Formula	Symmetry	Theory	Result
MoCaLi₂Cl₈	P-1, No. 2	r2SCAN+U+rVV10	valence-band separation Ev1 − Ev2 within the VBM spin channel 0.18 eV
BiAgRbBr₆	C2, No. 5	r2SCAN+rVV10	valence-band separation Ev1 − Ev2 within the VBM spin channel 0.17 eV
ZnCuBi₂Ba₂F₁₄	C2/c, No. 15	r²SCAN	valence-band separation Ev1 − Ev2 within the VBM spin channel 0.00 eV; energy separation between the spin-up and spin-down valence-band maxima 0.65 eV
Ga₂MnI₈	C2/m, No. 12	r2SCAN+U+rVV10	valence-band separation Ev1 − Ev2 within the VBM spin channel 0.00 eV
PaY₂Li₂Se₆	C2/m, No. 12	r2SCAN+rVV10	valence-band separation Ev1 − Ev2 within the VBM spin channel 1.62 eV; energy separation between the spin-up and spin-down valence-band maxima 1.55 eV
MnBr2	R-3m	r2SCAN+U+rVV10	valence-band separation Ev1 − Ev2 within the VBM spin channel 0.00 eV
SnCu₂RbCl₈	P-1, No. 2	r2SCAN+rVV10	valence-band separation Ev1 − Ev2 within the VBM spin channel 0.26 eV
GdHTe	P-6m2, No. 187	r²SCAN	valence-band separation Ev1 − Ev2 within the VBM spin channel 0.27 eV